Simulation summary

r2SCAN-D4//ωB97X-D3(BJ) run on reaction W(C6H6)2(g) + e⁻ → W(C6H6)⁻(g) + C6H6⁺(g) + e⁻ (remark: not checked against measurements; a ground state's spin is unsure) finished: thermodynamic energy threshold E_thr at 0 K = 12.19 eV
r2SCAN-D4//ωB97X-D3(BJ) run on electron-impact fragmentation of SnFBr gas into the cation SnF⁺ and the atomic anion Br⁻ (remark: not checked against measurements) finished: thermodynamic energy threshold E_thr at 0 K = 7.58 eV
r2SCAN-D4//ωB97X-D3(BJ) run on the gas-phase ion-pair formation e⁻ + SiH3(OCH2CF3) → SiH3⁺ + OCH2CF3⁻ + e⁻ (remark: not checked against measurements) finished: thermodynamic energy threshold E_thr at 0 K = 10.38 eV
r2SCAN-D4//ωB97X-D3(BJ) run on the gas-phase dissociative ionization e⁻ + InMe2(NCO) → InMe2⁺ + NCO + 2 e⁻ (remark: not checked against measurements) finished: thermodynamic energy threshold E_thr at 0 K = 9.92 eV
B2GP-PLYP-D3(BJ)//ωB97X-D3(BJ) run on gas-phase GeCl3⁺ production via e⁻ + GeCl3(NC4H8) → GeCl3⁺ + NC4H8 + 2e⁻, ligand: pyrrolidino (remark: not checked against measurements) finished: thermodynamic energy threshold E_thr at 0 K = 11.62 eV
B2GP-PLYP-D3(BJ)//ωB97X-D3(BJ) run on the gas-phase dissociative electron attachment e⁻ + NbOF2 → NbOF + F⁻ (remark: not checked against measurements) finished: thermodynamic energy threshold E_thr at 0 K = 3.03 eV
CCSD(T)//ωB97X-D3(BJ) run on the gas-phase dissociative ionization e⁻ + MoF3Cl → MoF2Cl⁺ + F + 2 e⁻ (remark: not checked against measurements) finished: thermodynamic energy threshold E_thr at 0 K = 13.77 eV
PBE0-D3(BJ)//ωB97X-D3(BJ) run on the gas-phase dissociative electron attachment e⁻ + SnFBr3 → SnFBr2⁻ + Br (remark: not checked against measurements) finished: thermodynamic energy threshold E_thr at 0 K = -1.00 eV
PBE0-D3(BJ)//ωB97X-D3(BJ) run on reaction GeH2I(g) + e⁻ → GeHI⁻(g) + H(g) (remark: not checked against measurements) finished: thermodynamic energy threshold E_thr at 0 K = 0.36 eV
B2GP-PLYP-D3(BJ)//ωB97X-D3(BJ) run on gas-phase AlCl3⁺ production via e⁻ + AlCl3(C2H4) → AlCl3⁺ + C2H4 + 2e⁻ (remark: not checked against measurements) finished: thermodynamic energy threshold E_thr at 0 K = 11.93 eV
ωB97M-V//ωB97X-D3(BJ) run on the gas-phase dissociative electron attachment e⁻ + Hf(MeCp)2Me → Hf(MeCp)2⁻ + CH3 (remark: not checked against measurements) finished: thermodynamic energy threshold E_thr at 0 K = 3.27 eV
r2SCAN-D4//ωB97X-D3(BJ) run on the gas-phase dissociative electron attachment e⁻ + NiPr2 → NiPr + iPr⁻, parent molecule: diisopropylaminyl radical (remark: not checked against measurements) finished: thermodynamic energy threshold E_thr at 0 K = 3.26 eV